DFT results

With r2SCAN, we obtain for the (001) face of Lu1 Nb1 Si1 (space group P4/nmm) a work function φ of 2.56 eV.

With G0W0 with the Bethe-Salpeter equation (from r2SCAN), we obtain for Ca2NbO4Cl (space group Pbcm) a calculated G0W0+BSE optical gap of 5.68 eV, a G0W0-BSE energy of the first direct exciton of 5.76 eV and a calculated excitonic binding energy entering the optical bandgap of 1.17 eV.